DFT results

hydroxylated (101) face of α-cristobalite SiO2 with 4.9 OH nm⁻² present as single silanols, band of the O-H stretch of OH bonded to Si (one mode per cell) at the reacting site before the step O-MoOCl3* + H2O → O-MoOCl2(OH)* + HCl (earlier: MoOCl4 binds at O-H and loses Cl as HCl), computational cell 1.6 nm² in area
functional: r²SCAN+rVV10
remark: such values missed their lab check in r2SCAN+rVV10
harmonic frequency: 3810 cm^-1
band position with Morse anharmonic correction: 3624 cm^-1
harmonic frequency ω of the deuterated analog (D for H): 2775 cm^-1